rSCAN gives hexagonal InAlCoZr₃Hf₃ (#174) (remark: doubtful: it includes the strain energy of another functional's geometry) an energy relative to the composition-weighted average of Hf₃Zr₃CoIn₂ and Hf₃Zr₃CoAl₂ in their P6̄2m forms of -0.775 meV per atom.